Computed values

BaLi2 [P6/mmm], on the lattice of BaAu2
functional: PBE
N(E) within ~0.2 eV of E$_{F}$: 0.729 states/eV per atom
Fermi velocity averaged over the Fermi surface: 3.886 10⁵ m/s
free-carrier plasma energy averaged over all directions: 3.492 eV
basal-plane Drude plasma energy ħω_p: 3.756 eV
intraband plasma energy for polarisation parallel to the c axis: 2.893 eV
direction-averaged ρλ: 17.77 10⁻¹⁶ Ω m²

NaP (sodium monophosphide) [P4/mmm]
functional: PBE
N(E) within ~0.2 eV of E$_{F}$: 0.281 states/eV per atom

CuO (cupric oxide) [P4$_{2}$/mmc], +2.4% uniaxial strain along [001], other dimensions held
functional: PBE+D3
N(E) within ~0.2 eV of E$_{F}$: 0.569 states/eV per atom
Fermi velocity averaged over the Fermi surface: 2.910 10⁵ m/s

Cr$_{2}$OSeI$_{2}$ [Pmm2]
functional: optB88-vdW
N(E) within ~0.2 eV of E$_{F}$: 0.420 states/eV per atom
spin polarization near the Fermi level: 96.57 %
largest local magnetic moment (spin contribution): 3.327 Bohr magnetons

RuZrSr$_{2}$O$_{6}$ [Amm2], at 2 GPa
functional: r²SCAN
remark: doubtful
N(E) within ~0.2 eV of E$_{F}$: 0.178 states/eV per atom
largest local magnetic moment (spin contribution): 1.204 Bohr magnetons

Si$_{2}$GeSn [Pmma]
functional: revPBE
N(E) within ~0.2 eV of E$_{F}$: 0.106 states/eV per atom

TiGeSi [C2/c], +1% uniaxial strain along [001]
functional: vdW-DF-C09
N(E) within ~0.2 eV of E$_{F}$: 0.379 states/eV per atom

Pd$_{2}$Pt$_{2}$GeSi$_{3}$ [Pm], at 5 GPa
functional: r²SCAN
N(E) within ~0.2 eV of E$_{F}$: 0.230 states/eV per atom

Ni6TaGeSi [P-6]
functional: LDA
N(E) within ~0.2 eV of E$_{F}$: 0.462 states/eV per atom

CrRuAs2 [Pmc21]
functional: PBE
N(E) within ~0.2 eV of E$_{F}$: 0.677 states/eV per atom
spin polarization near the Fermi level: -2.78 %
largest local magnetic moment (spin contribution): 2.046 Bohr magnetons

CdPbTe$_{2}$ [R-3m], +1% biaxial strain in the (0001) plane, other dimensions held
functional: PBEsol
remark: doubtful
N(E) within ~0.2 eV of E$_{F}$: 0.098 states/eV per atom

A15 PdV$_{3}$
functional: PBE
N(E) within ~0.2 eV of E$_{F}$: 1.538 states/eV per atom